Simulation summary

[r2SCAN on r2SCAN+rVV10 geometries] hydroxylated alpha-phase Al₂O₃ (0001) with 15.3 × 10¹⁴ bridging OH groups per cm², Al atom (in CH3Al; bonded to C, and to 3 O of the surface) of the adsorbed product of the step O-H* + O-AlMe2* → (O)2AlMe* + CH4 (earlier: AlMe3 monomer binds at O-H and loses Me as CH4), coverage 0.73 per nm² (remark: the product may have lower forms): Q_Bader of Al (ground state) = 2.41 e, Al Bader charge (core-hole state, incl. hole charge) = 2.74 e, increase in the adsorbate's Bader electron population with the core hole (an overestimate of the charge transfer) = 0.36